* orthorhombic ordered Ge$_{0.25}$Si$_{0.75}$ [Pmm2], at 2 GPa: DFT-PBEsol longest center-to-vertex distance in the Si coordination polyhedron 2.382 angstrom, ΔV/V -2.144 %